half-Heusler LaPtBi; derived from r²SCAN and from the RPA on formation and cohesion (on PBEsol's orbitals); shift in formation energy E_f on going from DFT to RPA 0.09 eV per atom
SrTiN2 in P4/nmm; derived from r²SCAN and from the RPA on formation and cohesion (on PBEsol's orbitals); shift in formation energy E_f on going from DFT to RPA 0.19 eV per atom
monoclinic NaN3; derived from r²SCAN and from the RPA on formation and cohesion (on PBEsol's orbitals); shift in formation energy E_f on going from DFT to RPA 0.17 eV per atom
WC-type VN in P-6m2; derived from r²SCAN and from the RPA on formation and cohesion (on PBEsol's orbitals); shift in formation energy E_f on going from DFT to RPA 0.20 eV per atom
NaCl-type LaBi; derived from r²SCAN and from the RPA on formation and cohesion (on PBEsol's orbitals); shift in formation energy E_f on going from DFT to RPA 0.15 eV per atom
rock-salt LaAs in Fm-3m; derived from r²SCAN and from the RPA on formation and cohesion (on PBEsol's orbitals); shift in formation energy E_f on going from DFT to RPA 0.18 eV per atom
CeN in Fm-3m; derived from LDA and from the RPA on formation and cohesion (on PBEsol's orbitals); shift in formation energy E_f on going from DFT to RPA 0.05 eV per atom